First-principles data

Crystal & System & Method & Scissile Ti–Cl bond distance [Å] & Titanium-chlorine bond order from Mayer analysis for the bond that the reaction breaks & Scissile Al–C bond distance [Å] & Aluminum-carbon bond order from Mayer analysis for the bond that the reaction breaks & Titanium–carbon distance for the bond that the reaction forms [Å] & MBO of the Ti–C bond that forms in the reaction \\
\hline
product-side complex on the gas-phase ligand-exchange pathway from Ti(CH₃)₃Cl + Al(CH₃)₃ to Ti(CH₃)₄ + Al(CH₃)₂Cl & singlet state & ωB97X-D3(BJ) & 2.42 & 0.63 & 2.05 & 0.71 & 2.41 & 0.45 \\